Simulation summary

According to HSE06+SOC, holes in the valence band of NaZnAs (sodium zinc arsenide) in P4/nmm has a Seebeck coefficient at 300 K (doping 1e+18 per cm³) of 449 μV/K, a Seebeck coefficient at 300 K (doping 1e+19 per cm³) of 273 μV/K, a Seebeck coefficient at 300 K (doping 1e+20 per cm³) of 152 μV/K and a Seebeck coefficient at 300 K (doping 1e+21 per cm³) of 56 μV/K.
At the r2SCAN+SOC level, electrons in the conduction band of Bi<sub>4</sub>Te<sub>3</sub>Se<sub>3</sub> in R3m (remark: The undoped crystal's own electrons and holes change the coefficient by 10 μV/K or more up to 10¹⁹ per cm³ at 300 K, up to 10¹⁹ at 600 K and up to 10²⁰ at 900 K, and the second set's often at heavier doping and lower temperature too. Those values, of which some even have their sign reversed, hang on the gap, and on giving electrons and holes the same relaxation time. r2SCAN usually makes a gap too narrow. HSE06 gives these bands a gap of 0.17 eV) shows a Seebeck coefficient at 300 K (doping 1e+18 per cm³) of -63 μV/K.
At the HSE06+SOC level, electrons in the conduction band of Sr<sub>2</sub>GeSe<sub>2</sub>S<sub>2</sub> in Ama2 shows a Seebeck coefficient at 300 K (doping 1e+21 per cm³) of -17 μV/K.
At the r2SCAN+SOC level, electrons in the conduction band of YAs<sub>3</sub>O<sub>9</sub> in Cc shows a Seebeck coefficient at 300 K (doping 1e+21 per cm³) of -19 μV/K.
According to HSE06+SOC, electrons in Cu2O in P21/m has a Seebeck coefficient at 300 K (doping 1e+20 per cm³) of -27 μV/K.
At the HSE06+SOC level, holes in the valence band of BaNiF<sub>6</sub> (barium nickel fluoride) in R-3m shows a Seebeck coefficient at 300 K (doping 1e+18 per cm³) of 668 μV/K, a Seebeck coefficient at 300 K (doping 1e+19 per cm³) of 470 μV/K, a Seebeck coefficient at 300 K (doping 1e+20 per cm³) of 276 μV/K and a Seebeck coefficient at 300 K (doping 1e+21 per cm³) of 110 μV/K.
According to HSE06+SOC, holes in AsTeSe3 in P21/m has a Seebeck coefficient at 300 K (doping 1e+18 per cm³) of 3 μV/K, a Seebeck coefficient at 300 K (doping 1e+19 per cm³) of 3 μV/K and a Seebeck coefficient at 300 K (doping 1e+20 per cm³) of 2 μV/K.
At the HSE06+SOC level, electrons in Zn7P10 in Fdd2 shows a Seebeck coefficient at 300 K (doping 1e+21 per cm³) of -34 μV/K.
According to r2SCAN+SOC, holes in the valence band of CuIn<sub>3</sub>Sb<sub>2</sub>Te<sub>2</sub> in P-4m2 (remark: The undoped crystal's own electrons and holes change the coefficient by 10 μV/K or more up to 10¹⁹ per cm³ at 300 K, up to 10¹⁹ at 600 K and up to 10²⁰ at 900 K, and the second set's often at heavier doping and lower temperature too. Those values, of which some even have their sign reversed, hang on the gap, and on giving electrons and holes the same relaxation time. r2SCAN usually makes a gap too narrow) has a Seebeck coefficient at 300 K (doping 1e+18 per cm³) of 9 μV/K.
According to HSE06+SOC, holes in BiSb3Te6 in Cm has a Seebeck coefficient at 300 K (doping 1e+21 per cm³) of 25 μV/K.
According to r2SCAN+SOC, holes in Ir4Si5 in P21/m (remark: The undoped crystal's own electrons and holes change the coefficient by 10 μV/K or more up to 10²¹ per cm³ at 300 K, up to 10²¹ at 600 K and up to 10²¹ at 900 K, and the second set's often at heavier doping and lower temperature too. Those values, of which some even have their sign reversed, hang on the overlap, and on giving electrons and holes the same relaxation time. HSE06 gives these bands no gap) has a Seebeck coefficient at 300 K (doping 1e+21 per cm³) of -2 μV/K.
At the HSE06+SOC level, holes in the valence band of ilmenite-type CaSnO<sub>3</sub> shows a Seebeck coefficient at 300 K (doping 1e+18 per cm³) of 838 μV/K, a Seebeck coefficient at 300 K (doping 1e+19 per cm³) of 640 μV/K, a Seebeck coefficient at 300 K (doping 1e+20 per cm³) of 442 μV/K and a Seebeck coefficient at 300 K (doping 1e+21 per cm³) of 246 μV/K.
According to HSE06+SOC, holes in the valence band of Li<sub>3</sub>IrH<sub>6</sub> (lithium iridium hydride) in Pnma has a Seebeck coefficient at 300 K (doping 1e+21 per cm³) of 93 μV/K.
According to HSE06+SOC, holes in BaCu2S2 in I4/mmm has a Seebeck coefficient at 300 K (doping 1e+18 per cm³) of 637 μV/K, a Seebeck coefficient at 300 K (doping 1e+19 per cm³) of 440 μV/K, a Seebeck coefficient at 300 K (doping 1e+20 per cm³) of 259 μV/K and a Seebeck coefficient at 300 K (doping 1e+21 per cm³) of 117 μV/K.
At the r2SCAN+SOC level, electrons in hexagonal Ge2Sb2Te5 in P-3m1 (remark: The undoped crystal's own electrons and holes change the coefficient by 10 μV/K or more up to 10¹⁹ per cm³ at 300 K, up to 10²⁰ at 600 K and up to 10²¹ at 900 K, and the second set's often at heavier doping and lower temperature too. Those values, of which some even have their sign reversed, hang on the gap, and on giving electrons and holes the same relaxation time. r2SCAN usually makes a gap too narrow) shows a Seebeck coefficient at 300 K (doping 1e+21 per cm³) of -47 μV/K.
According to r2SCAN+SOC, holes in Sn5TeS4 in C2/m (remark: The undoped crystal's own electrons and holes change the coefficient by 10 μV/K or more up to 10¹⁹ per cm³ at 300 K, up to 10¹⁹ at 600 K and up to 10²⁰ at 900 K, and the second set's often at heavier doping and lower temperature too. Those values hang on the gap, and on giving electrons and holes the same relaxation time. r2SCAN can close a real gap. HSE06 gives these bands no gap) has a Seebeck coefficient at 300 K (doping 1e+18 per cm³) of 9 μV/K.